Calculated properties

With r2SCAN, we obtain for LaZrTaO6 (Pna2_1) a formation energy of -3.59 eV per atom.
Calculations on RhIn2Ga (P4_2/mnm) with r2SCAN+rVV10 yield a formation energy of -0.39 eV per atom.
Calculations on Na4Ta3B8 (P-3m1) with r2SCAN yield a formation energy of -0.41 eV per atom.
With r2SCAN, we obtain for Rh2AlPb (P4/mmm) a formation energy of -0.45 eV per atom.
Calculations on LaCuAs2 (P4/nmm) with r2SCAN+rVV10 yield a formation energy of -1.00 eV per atom.
With r2SCAN+U, we obtain for Ac2Ti2O7 (Fd-3m) a formation energy of -3.52 eV per atom.
Calculations on Y2O2Te (P-3m1) with r2SCAN+rVV10 yield a formation energy of -3.21 eV per atom.
Calculations on CuAlSi2P4 (Pmn2_1) with r2SCAN yield a formation energy of -0.38 eV per atom.
With r2SCAN, we obtain for ordered Na0.5Li0.5Zn2Ta2F15 (P2/c) a formation energy of -3.18 eV per atom.
Calculations on V2MoRu (Fm-3m) with r2SCAN+rVV10 yield a formation energy of -0.31 eV per atom.
Calculations on Zr4N5 (I4/m) with r2SCAN yield a formation energy of -1.79 eV per atom.
With r2SCAN+rVV10, we obtain for CsCuTiSeS2 (Cmc2_1) a formation energy of -1.28 eV per atom.
With r2SCAN, we obtain for Sc5Hf5C2N8 (R-3m) a formation energy of -1.94 eV per atom.
With r2SCAN, we obtain for Ir6GaSn2B3 (P-62m) a formation energy of -0.29 eV per atom.
With r2SCAN, we obtain for Y5ZrGe3Se3 (Cm) a formation energy of -1.55 eV per atom.
With r2SCAN, we obtain for Y2HfN2 (P-3m1) a formation energy of -1.49 eV per atom.